DFT results

Ga3P3Se2S10 (space group No. 1)
functional: r2SCAN+rVV10
averaged effective mass of the heavier carrier type (electron or hole): 1.67 m_e
ratio of the larger to the smaller of the average electron and hole effective masses: 1.83

CaFe2O4-type strontium scandate
functional: DFT (r2SCAN)
averaged effective mass of the heavier carrier type (electron or hole): 2.41 m_e
ratio of the larger to the smaller of the average electron and hole effective masses: 2.66

CsSbO2 (space group C2/c)
functional: r2SCAN+rVV10
averaged effective mass of the heavier carrier type (electron or hole): 3.48 m_e
ratio of the larger to the smaller of the average electron and hole effective masses: 2.60

CaHfS3 (calcium hafnium sulfide) (space group No. 63)
functional: r2SCAN+rVV10
averaged effective mass of the heavier carrier type (electron or hole): 0.52 m_e

1T-hafnium disulphide (space group No. 164)
functional: r2SCAN+rVV10
averaged effective mass of the heavier carrier type (electron or hole): 0.79 m_e

anti-Ruddlesden–Popper Ba4As2O (space group No. 139)
functional: r2SCAN+rVV10
averaged effective mass of the heavier carrier type (electron or hole): 0.45 m_e

RbICl2 (rubidium dichloroiodide) (space group No. 62)
functional: r2SCAN+rVV10
averaged effective mass of the heavier carrier type (electron or hole): 3.82 m_e
ratio of the larger to the smaller of the average electron and hole effective masses: 1.45

CuGa5Se8 (space group No. 111)
functional: DFT (r2SCAN)
averaged effective mass of the heavier carrier type (electron or hole): 1.36 m_e